First-principles data

crystal & symmetry & method & remark & largest spin moment on one atom [μB] \\
\hline
FeBi2ScO6 & R3, #146 & DFT-PBEsol & not the ground state & 3.682 \\
CoMnEuAs2 & I-4m2, #119 & DFT-PBEsol & - & 6.670 \\